Computed values

Crystal & Space group & System & Functional & Remark & Result \\
\hline
In3GaTe2Se2 & R3m & neutral Se-on-Te antisite (site 1 of 2), 32-atom cell & HSE06+D3(BJ) & - & calculated largest energy gap near the Fermi level 0.573 eV; calculated E_LUMO − E_HOMO 0.573 eV \\
UAs & Fm-3m & (001) surface, 17.1 Å film & MVS & - & near-Fermi-level density of states (DOS, window half-width ≈ 0.2 eV) 0.829 states/eV per atom; spin polarization P close to the Fermi level 74.77 %; maximum local spin moment 2.689 μ_B \\
tetragonal Pd2Ta & I4/mmm, no. 139 & - & optB88-vdW & - & near-Fermi-level density of states (DOS, window half-width ≈ 0.2 eV) 0.532 states/eV per atom; mean Fermi speed 3.972 10⁵ m/s; shear modulus (VRH average) 47.16 GPa; VRH Young's modulus 131.7 GPa; elastic tensor component C11 239.9 GPa; elastic tensor component C12 232.7 GPa \\
Ni6Zn2N & Fm-3m & - & r2SCAN meta-GGA & - & formation energy -0.18 eV atom⁻¹ \\
trigonal Al2C2Ta3Zr & P3m1, no. 156 & Al_i^× center, 32-atom supercell, referenced to the pure elements & PET-MAD-S 1.6 (machine-learned potential) & - & E_form 0.84 eV \\
tetragonal AgTi2 & I4/mmm, no. 139 & Si_Ag center, 1 out of 9 & HSE06 hybrid DFT & - & energy of substitution -0.62 eV \\
Ba2CaMoO6 & C2/m & F substituting for O (4-fold site), 1 in 18 & r²SCAN+D3(BJ)-ATM & - & calculated largest energy gap near the Fermi level 2.712 eV; calculated E_LUMO − E_HOMO 0.000 eV \\
tetragonal cadmium indate & I41/amd, no. 141 & W_Cd center, 1 out of 4 & r²SCAN+D3(BJ)-ATM & doubtful: the moment doesn't fit the electron count, so bands are partly filled on this k-mesh & total spin moment per cell 2.107 μ_B; maximum local spin moment 1.007 μ_B \\
tetragonal AsCuFSr & P4/nmm, no. 129 & - & PET-MAD-S 1.6 (machine-learned potential) & without LO-TO splitting & maximum zone-center phonon frequency (no LO-TO splitting) 314 cm-1 \\
thortveitite-type cadmium pyrovanadate & - & - & DFT (PBEsol) & - & formation energy -2.01 eV atom⁻¹ \\
orthorhombic Ca5Ga2Mg & Fmmm, no. 69 & V_Ga^× center, 32-atom supercell, referenced to the pure elements & DFT-LDA & doubtful: it includes the strain energy of another functional's geometry & E_form 1.39 eV \\
wolframite indium tantalate & - & Cu_Ta center, 1 out of 4 & HSE06 hybrid DFT & - & energy of substitution 14.12 eV \\
orthorhombic AgBiSn2 & Cmcm, no. 63 & (001) surface plane, 4.3 Å thin film & DFT (PBEsol) & - & γ_surf 0.55 J m-2 \\
trigonal Al3RhRu2 & P-3m1, no. 164 & (10-10) surface plane, 14.6 Å thin film & HSE12s & doubtful: it includes the strain energy of another functional's geometry & γ_surf 2.98 J m-2 \\
rhombohedral AgCo2Sn4 & R-3m, no. 166 & - & DFT-LDA & - & near-Fermi-level density of states (DOS, window half-width ≈ 0.2 eV) 0.550 states/eV per atom \\
triclinic ordered Cd0.25Hg0.5Zn0.25Te & P1, no. 1 & Cd_Hg^× center (site 1 of 2), 32-atom supercell, referenced to the pure elements & HSE06 hybrid DFT & doubtful: it includes the strain energy of another functional's geometry & E_form -0.64 eV \\
scheelite-type GeO4U & - & - & HISS & - & maximum local spin moment 1.706 μ_B \\
rhombohedral Co4Ir3 & R-3m, no. 166 & (11-20) surface plane, 6.6 Å thin film & r2SCAN meta-GGA & doubtful & near-Fermi-level density of states (DOS, window half-width ≈ 0.2 eV) 0.907 states/eV per atom; spin polarization P close to the Fermi level -43.20 % \\
tetragonal FeNbNi2 & I4/mmm, no. 139 & - & HSEsol & - & calculated band-gap energy 0.00 eV \\
NbRuNiAl & I-4m2 & neutral Ru-on-Nb antisite, 32-atom cell, from the pure elements & SOGGA & doubtful: it includes the strain energy of another functional's geometry & E_form 0.86 eV \\
PtS5SeSn2 & - & V_S^× center (site 3 of 5) in a sheet, 27-atom supercell, referenced to the pure elements & MACE-MPA-0+D3(BJ) (machine-learned potential) & - & E_form 1.79 eV \\
tetragonal MoNb5Pt2 & P-4m2, no. 115 & - & DFT (PBEsol) & - & formation energy -0.37 eV atom⁻¹ \\
tetragonal MoZr5 & P4/mmm, no. 123 & - & MACE-MPA-0 (machine-learned potential) & - & atomic volume 21.8 Å³ per atom \\
InGa2AlO6 & R-3 & (11-20) surface, 5.2 Å film & SevenNet-l3i5 (machine-learned potential) & - & γ_surf 0.98 J m-2 \\